Computed values

PET-OMat-S (machine-learned potential) gives a N_{C}⁰ center (next to 5 Hf and 1 Ta) in Hf4TaC3N2 (Cm, No. 8) (30-atom host supercell, chemical potentials taken from the elemental phases) an energy of formation of -1.3 eV.